Calculated properties

Crystal  Case  Method  Remark  Result
nitrided SiO2 on the polar faces of 4H-SiC  C atom (bonded to 4 Si at 1.82 to 2.01 Å; 1.8 Å from the defect's centre; 1.2 Å into the 4H-SiC from the interface at the Si face (0001) of 4H-SiC) at a Si dangling bond (backed by three C) (charge +1; 1.1 Å into the 4H-SiC from the interface at the Si face (0001) of 4H-SiC) in a stack  HSE06 ΔSCF  atoms' shifts narrowly missed their lab check; one small model of the interface  C 1s BE shift vs. the same atom without the defect 1.02 eV
gaseous SnH2(NMe2)⁺  singlet, cation of: (dimethylamido)dihydridotin  ωB97X-D3(BJ)  -  Sn(center)–H(ligand) distance 1.672 Å; d(Sn–N) 1.919 Å; H–Sn–H angle 129 degrees; hydrogen–tin–nitrogen angle 116 degrees
missing oxygen atom in amorphous In-Ga-Zn oxide with In, Ga and Zn in the atomic ratio 10:1:1  mean over 5 sites with 3 In around the O site, Fermi level at the conduction band minimum, against ½O2  HSE06 hybrid DFT  a learned potential made the glass; not checked against measurements  charged-state formation energy (q = +2) 2.50 eV
an isolated pair of neutral Zn and Sn atoms  lowest electronic state found, relative to the separate atoms  scalar-relativistic Hartree-Fock  not checked against measurements  potential energy of interaction with the atoms 0.7 Å apart 699.3 eV; potential energy of interaction with the atoms 0.8 Å apart 432.6 eV; potential energy of interaction with the atoms 0.9 Å apart 275.9 eV; potential energy of interaction with the atoms 1 Å apart 172.5 eV; potential energy of interaction with the atoms 1.1 Å apart 107.7 eV; potential energy of interaction with the atoms 1.2 Å apart 68.58 eV